Simulation summary

With r2SCAN on r2SCAN+rVV10 geometries, we obtain for a slab model of the orthorhombic Pca21 ZrO2 (101) surface (free-standing, 8 cation layers) (spontaneous polarization along c, (1×2) supercell, 1 O²⁻/74 Å² shifted from the − face to the + face) (remark: not checked against measurements) a difference in vacuum energy level, positively poled face minus negatively poled face of 0.23 eV.